Computed values

YCu3Ga2 [#194] was studied in LDA, where its DOS within ~0.4 eV of EF equals 0.434 states/eV per atom.
Silicon substituting for arsenic (Si(As)) in FrK2As [#225] (on 1 of 8 sublattice sites) was studied in r2SCANh, where its net spin magnetic moment per cell equals 1 μ_B and its largest local magnetic moment (spin contribution) equals 0.177 μ_B.
A (11-20) film of RbCrVCl6 (about 9 Å thick, with F for the outermost Cl) was studied in HSE06, where its calculated band gap equals 0.6 eV.
Within PBEsol, neutral antisite iridium on the zirconium sublattice (Ir(Zr)) in BaZrIr [#129] (supercell size: 24 atoms, reference: pure elements) is found to have a defect formation enthalpy ΔHf of 1.6 eV.
PdAu2Zn2 [#166] was studied in PET-OMat-S (machine-learned potential), where its bulk elastic modulus equals 123 GPa.
Within PET-OMat-S (machine-learned potential), a neutral strontium monovacancy (V(Sr)) in Sr2PdNi3Sn4 [#115] (supercell size: 30 atoms, reference: pure elements) is found to have a defect formation enthalpy ΔHf of 3.0 eV.
Within PET-OMat-S (machine-learned potential), a neutral Sc-on-Cu antisite in Sc2Rh4Cu2B [I4/mmm] (36-atom cell, from the pure elements) is found to have a defect formation enthalpy ΔHf of -0.2 eV.
Neutral interstitial oxygen (O(i)) in RaMn2O3 [#12] (supercell size: 36 atoms, reference: pure elements) was studied in PBEsol, where its defect formation enthalpy ΔHf equals -2.3 eV.
Si3C [#63] was studied in r2SCAN+rVV10, where its DOS within ~0.2 eV of EF equals 0.080 states/eV per atom.
Within WC, the (110) RbKCdO2 surface [#107] (8.5 Å thick layer) is found to have an ionization energy of 3.6 eV.
Within r2SCAN, a neutral manganese monovacancy (V(Mn)) in CuMnSnSe4 [#74] (28-atom supercell) is found to have a DOS within ~0.4 eV of EF of 0.410 states/eV per atom, a spin polarisation in the vicinity of the Fermi level of 39.51 %, a net spin magnetic moment per cell of 9.099 μ_B and a largest local magnetic moment (spin contribution) of 4.064 μ_B.
Within PBEsol, the (110) Nb2Ru3Al surface [#123] (8.8 Å thick layer) is found to have a calculated band gap of 0.0 eV.
The (010) surface of BaSiTe3 [P-1] (7.7 Å film) was studied in HSE06, where its ionization energy equals 5.6 eV.
Rb2Pt4Se3S3 [#1] was studied in HSE06, where its mass density equals 6.847 g/cm^3, its mean nearest-neighbour distance equals 2.552 Å, its a-axis lattice constant equals 7.178 Å, its unit-cell parameter b equals 7.236 Å, its lattice parameter c equals 7.861 Å and its average bond length from Se to its 3 closest atoms equals 2.466 Å.
Within HSE06, the (11-20) La2RuSi surface [#160] (8.4 Å thick layer) is found to have a calculated band gap of 0.0 eV.
Within PBEsol, a neutral sulfur monovacancy (v(S)) (next to 2 Mo and 1 V) in VMo2TaS8 [#25] (24-atom supercell) is found to have a DOS within ~0.4 eV of EF of 0.462 states/eV per atom.
SnH2F2 [#4] was studied in rVV10, where its hole effective mass mh* harmonically averaged over directions equals 1.391 m0.
Within HSE06, the (100) AgZnPS4 surface [#82] (5.7 Å thick layer) is found to have an electron affinity of 3.2 eV.
Within r2SCAN, the (110) Nb3Ag2 surface [#139] (7.1 Å thick layer) is found to have a DOS within ~0.2 eV of EF of 0.732 states/eV per atom.
Rhodium substituting for beryllium (Rh(Be)) in BeTe [#216] (on 1 of 27 sublattice sites) was studied in HSE06, where its net spin magnetic moment per cell equals 3 μ_B and its largest local magnetic moment (spin contribution) equals 1.444 μ_B.
The (110) surface of YPtPdIn [F-43m] (11.8 Å film) was studied in r2SCAN+SOC, where its surface energy per unit area equals 1.1 J/m^2.
Mg2HgZnSe2S2 [#5] was studied in PBEsol, where its bulk elastic modulus equals 57 GPa.
Within r2SCAN+rVV10, the (100) NiCu3 surface [#139] (7.1 Å thick layer) is found to have a calculated band gap of 0.0 eV. When bulk Cu0.75Ni0.25 (alloy, Fm-3m) is measured, the band gap is 0 eV (metallic, no gap).
Within PBEsol, the (110) surface of VAu3 [P4/nmm] (8.8 Å film) is found to have a DOS within ~0.2 eV of EF of 0.716 states/eV per atom, a spin polarisation in the vicinity of the Fermi level of 2.03 % and a largest local magnetic moment (spin contribution) of 1.383 μ_B.
Iron substituting for rhodium (Fe(Rh)) in CoSb2-type RhP2 (on 1 of 12 sublattice sites) was studied in r2SCAN+rVV10, where its calculated maximum gap around the Fermi energy equals 0.450 eV and its calculated ε(lowest unoccupied) − ε(highest occupied) equals 0.000 eV. Measurements on undoped RhP2 (P21/c) find an optical gap of 1.0 eV (300 K, direct, approximate).
Within r2SCAN, the (010) surface of YWN3 [C2/m] (3.6 Å film) is found to have an ionization energy of 5.2 eV.
Within PBEsol, yttrium substituting for zirconium (Y(Zr)) in HfZrTiPd4As4 [#6] (on 1 of 4 sublattice sites) is found to have a substitution energy E_sub of -0.2 eV.
the (100) BaScSi surface [#129] (7.2 Å thick layer) was studied in PBEsol, where its surface energy per unit area equals 0.9 J/m^2.
Within r2SCAN, orthorhombic In2W3O12 is found to have a formation energy from the elements of -2.2 eV atom⁻¹.
A neutral cobalt monovacancy (V(Co)) (next to 2 Co and 10 Ir) in Ir5Co3 [#65] (32-atom supercell, Ir-rich conditions) was studied in r2SCAN, where its defect formation enthalpy ΔHf equals 2.0 eV.
Within r2SCAN+SOC, the (100) Sc3SeS2 surface [#71] (3.7 Å thick layer) is found to have a WF of 3.0 eV.
the (110) Mg3AuZn2 surface [#123] (9.3 Å thick layer) was studied in HSE06 (remark: doubtful), where its DOS within ~0.2 eV of EF equals 0.304 states/eV per atom.